Calculated properties

an adatom of Li on free-standing monolayer InSe by dielectric-dependent range-separated hybrid r²SCAN (remark: a shallow level, mostly set by the cell's size; depends on the cell's size; such values missed their lab check) => (0/+) CTL above the VBM 2.44 eV, donor ionization energy (0/+) 0.73 eV, (+1/0) transition level referenced to vacuum -4.50 eV
monoclinic ZrO2 in P21/c, Cr on Zr's site by DD-RSH-CAM (remark: less sure for a partly filled d or f shell; this method missed its lab check) => (+/2+) CTL above the VBM 0.36 eV, (+/2+) CTL below the CBM 5.92 eV, (0/+) CTL above the VBM 0.82 eV, donor ionization energy (0/+) 5.47 eV, acceptor ionization energy (-/0) 1.45 eV, (-/0) CTL below the CBM 4.83 eV
MgO, Li interstitial (Liᵢ) by HSE06 + a hydrogenic model with r²SCAN's band mass (remark: a lower state may be missing; the host's gap may be too narrow; this method missed its lab check) => (0/+) CTL above the VBM 6.49 eV, donor ionization energy (0/+) 0.05 eV
GaSb, Zn interstitial (Znᵢ) by DFT-HSE06 (remark: an unsure finite-size correction; a lower state may be missing; spin-orbit coupling matters here, and is left out; this method missed its lab check) => (0/+) CTL above the VBM 0.44 eV, donor ionization energy (0/+) 0.43 eV
monoclinic HfO₂ in P2₁/c, No. 14, Se incorporated on the O sublattice (SeO), on the O site with 3 Hf neighbours at a mean 2.08 Å, net spin 0 μB at charge 0 and 1 μB at charge -1 by DFT-HSE06 => acceptor ionization energy (-/0) 5.52 eV, (-/0) CTL below the CBM 0.20 eV
4H-SiC in P63mc, N on C's site next to O on C's site, in its lowest form at each charge by DFT-r2SCAN (remark: the pair may not be bound; its two charges lie on unlike sites or axes; not checked against measurements) => (+/2+) CTL above the VBM 1.34 eV, pressure derivative of the (+2/+1) level position above the valence-band maximum 11 meV/GPa, linear pressure coefficient of E_CBM − ε(+2/+1) -9 meV/GPa
cubic BN, Mg incorporated on the B sublattice (MgB) by DFT-HSE06 (remark: not converged with the cell's size; the host's gap may be too narrow; not checked against measurements) => (0/+) CTL above the VBM 0.13 eV, donor ionization energy (0/+) 5.66 eV
bixbyite In₂O₃ in Ia3̄, No. 206, La incorporated on the In sublattice (LaIn), on the 24d site with 6 O neighbours at a mean 2.19 Å by r²SCAN with HSE06 band edges + a polaron self-interaction correction (remark: less sure for a partly filled d or f shell; a charge may not be stable; the host's gap may be too narrow) => (0/+) CTL above the VBM 0.51 eV, donor ionization energy (0/+) 2.10 eV
wurtzite AlN in P63mc, Y on Al's site next to a vacancy of Al, net spin 2 μB at charge +1 and 3 μB at charge 0, in a metastable form at charge 0 by DD-r²SCAN (remark: the same atoms are lower as another defect) => (0/+) CTL above the VBM 3.79 eV, donor ionization energy (0/+) 2.86 eV
2H-MoS₂, Al interstitial (Alᵢ) by r²SCAN+rVV10 with HSE06 band edges + a hydrogenic model with r²SCAN's band mass (remark: a lower state may be missing) => (0/+) CTL above the VBM 1.39 eV, donor ionization energy (0/+) 0.09 eV
GaN, Re incorporated on the Ga sublattice (ReGa) by r²SCAN with HSE06 band edges (remark: spin-orbit coupling matters here, and is left out; less sure for a partly filled d or f shell; the host's gap may be too narrow) => (+/2+) CTL above the VBM 2.11 eV, (+/2+) CTL below the CBM 1.10 eV, (0/+) CTL above the VBM 2.88 eV, donor ionization energy (0/+) 0.33 eV
monoclinic As₂Se₃ in P2₁/c, No. 14, W interstitial (Wᵢ) by DD-RSH-CAM (remark: a lower state may be missing; spin-orbit coupling matters here, and is left out; less sure for a partly filled d or f shell; a charge may not be stable; this method missed its lab check) => (2+/3+) CTL above the VBM 0.64 eV, (2+/3+) CTL below the CBM 1.55 eV, (+/2+) CTL above the VBM 0.70 eV, (+/2+) CTL below the CBM 1.48 eV
CaF₂ in Fm3̄m, No. 225, P incorporated on the F sublattice (PF) by G0W0 from r²SCAN + r²SCAN relaxation energies (remark: an unsure finite-size correction; the carriers may be the host's own; a charge may not be stable; the host's gap may be too narrow; not converged with the cell's size; not checked against measurements) => (4+/6+) CTL above the VBM 2.54 eV
cristobalite-like GeSe2 in I-42d, Ta on Ge's site by r²SCAN+rVV10 with HSE06 band edges (remark: spin-orbit coupling matters here, and is left out; less sure for a partly filled d or f shell; this method missed its lab check) => (0/+) CTL above the VBM 1.09 eV, donor ionization energy (0/+) 1.28 eV
Cl substitutional at the Se site of freestanding single-layer 2H-MoSe₂ by r²SCAN+rVV10 (remark: such values missed their lab check) => (0/+) CTL above the VBM 1.03 eV, donor ionization energy (0/+) 0.54 eV, (+1/0) transition level referenced to vacuum -4.55 eV, acceptor ionization energy (-/0) 1.75 eV, (-/0) CTL below the CBM -0.18 eV, (0/-1) transition level referenced to vacuum -3.83 eV
cuprite (Cu₂O), Pt incorporated on the Cu sublattice (PtCu) by G0W0 from r²SCAN + r²SCAN relaxation energies (remark: not converged with the cell's size; spin-orbit coupling matters here, and is left out; less sure for a partly filled d or f shell; a doubtful quasiparticle; not checked against measurements) => (0/+) CTL above the VBM 0.18 eV
β-Si3N4 in P63/m, Bi on Si's site by DD-RSH-CAM (remark: spin-orbit coupling matters here, and is left out; a charge may not be stable; an unsure finite-size correction; the carriers may be the host's own; this method missed its lab check) => (5-/3-) CTL above the VBM 6.61 eV, (5-/3-) CTL below the CBM 0.27 eV
N on O's site in amorphous Ga-Zn oxide (Ga:Zn = 1:5), at an O site originally bonded to Ga at 1.80 Å, Ga at 1.82 Å, Zn at 1.96 Å by DFT-HSE06 (remark: a learned potential made the glass; not checked against measurements, and a related check on crystals missed; one site in one model; includes a lasting rearrangement of the glass) => (-/+) CTL above the VBM 1.40 eV
diamond-cubic Ge in Fd-3m, Ta on Ge's site, in its lowest form at each charge by DFT-HSE06 => acceptor ionization energy (-/0) 0.32 eV, pressure derivative of the (0/-1) level position above the valence-band maximum 5 meV/GPa, linear pressure coefficient of E_CBM − ε(0/-1) 46 meV/GPa
Si, Ge–vacancy pair (VSi–GeSi), net spin 0 μB at charge +2 and 1 μB at charge +1 by DFT-HSE06 => (+/2+) CTL above the VBM 0.08 eV, (+/2+) CTL below the CBM 1.06 eV
low quartz (SiO₂), C interstitial (Cᵢ), net spin 1 μB at charge +1 and 0 μB at charge 0 by DFT-r2SCAN (remark: one charge is never the lowest (negative U); the same atoms are lower as another defect; this method missed its lab check) => (0/+) CTL above the VBM 1.80 eV, donor ionization energy (0/+) 4.81 eV
HfZrO₄ in Pc, No. 7, defect pair of an O-site vacancy and Al incorporated on the Hf sublattice (VO–AlHf), an ordered alloy, in its lowest form at each charge by DFT-r2SCAN (remark: its two charges lie on unlike sites or axes; not checked against measurements) => (0/+) CTL above the VBM 3.23 eV, pressure derivative of the (+1/0) level position above the valence-band maximum -43 meV/GPa, linear pressure coefficient of E_CBM − ε(+1/0) 56 meV/GPa
Ir substitutional at the Mo site of freestanding single-layer 2H-MoTe₂ by rev-vdW-DF2 (remark: such values missed their lab check) => (+/2+) CTL above the VBM -0.41 eV, (+/2+) CTL below the CBM 1.52 eV, (+2/+1) transition level referenced to vacuum -5.49 eV, (0/+) CTL above the VBM 0.34 eV, donor ionization energy (0/+) 0.77 eV, (+1/0) transition level referenced to vacuum -4.74 eV
alpha-quartz GeO₂, In incorporated on the Ge sublattice (InGe) by DD-RSH-CAM (remark: the host's gap may be too wide; this method missed its lab check) => acceptor ionization energy (-/0) 3.73 eV, (-/0) CTL below the CBM 4.94 eV
beta-Ga2O3 in C2/m, interstitial Ti by DD-RSH-CAM + a hydrogenic model with r²SCAN's band mass (remark: a lower state may be missing; less sure for a partly filled d or f shell; the host's gap may be too wide; this method missed its lab check) => (+/2+) CTL above the VBM 5.62 eV, (+/2+) CTL below the CBM 0.12 eV, (0/+) CTL above the VBM 5.71 eV, donor ionization energy (0/+) 0.03 eV
anatase TiO2 in I41/amd, interstitial Mo by DFT-HSE06 (remark: a lower state may be missing; less sure for a partly filled d or f shell; an unsure finite-size correction; the host's gap is unsure; this method missed its lab check) => (5+/6+) CTL above the VBM 1.85 eV, (5+/6+) CTL below the CBM 1.84 eV
HfSiO4 in I41/amd, vacancy of Si, net spin 1 μB at charge -1 and 2 μB at charge -2, in a metastable form at charge -2 by DFT-r2SCAN (remark: one charge is never the lowest (negative U); a lower electronic state was found; this method missed its lab check) => (2-/-) CTL above the VBM 5.18 eV, (2-/-) CTL below the CBM 0.81 eV
O_i defect in amorphous In-Ga-Zn oxide, cation ratio In:Ga:Zn = 1:3:6, at a site where it rests at charge 0 as a peroxide ion, with O bonded to Zn at 1.92 Å, Zn at 1.95 Å, Zn at 2.24 Å, and O bonded to Zn at 1.98 Å, Zn at 2.10 Å by DFT-r2SCAN (remark: a learned potential made the glass; not checked against measurements, and a related check on crystals missed; one site in one model; includes a lasting rearrangement of the glass) => (2-/0) CTL above the VBM 0.75 eV
(Fe_WV_S) pair in suspended monolayer 2H-WS₂ by r²SCAN+rVV10 + spin-orbit coupling (remark: such values missed their lab check) => (0/+) CTL above the VBM -0.07 eV, donor ionization energy (0/+) 1.78 eV, (+1/0) transition level referenced to vacuum -5.80 eV, acceptor ionization energy (-/0) 1.16 eV, (-/0) CTL below the CBM 0.55 eV, (0/-1) transition level referenced to vacuum -4.56 eV
Mo on an outer site of N in free-standing monolayer MoSi2N4 by DFT-HSE06 (remark: such values missed their lab check) => acceptor ionization energy (-/0) 2.31 eV, (-/0) CTL below the CBM -0.03 eV, (0/-1) transition level referenced to vacuum -3.48 eV
single W atom adsorbed on the Se side of free-standing 2H Janus WSSe monolayer by r²SCAN+rVV10 + spin-orbit coupling (remark: the same atoms are lower as another defect; such values missed their lab check) => (0/+) CTL above the VBM 0.07 eV, donor ionization energy (0/+) 1.51 eV, (+1/0) transition level referenced to vacuum -5.36 eV, acceptor ionization energy (-/0) 1.78 eV, (-/0) CTL below the CBM -0.20 eV, (0/-1) transition level referenced to vacuum -3.64 eV
tetragonal MgF₂, Zn incorporated on the Mg sublattice (ZnMg) by r²SCAN with HSE06 band edges (remark: a charge may not be stable; the host's gap may be too narrow) => (2-/0) CTL above the VBM 9.23 eV, (2-/0) CTL below the CBM 0.24 eV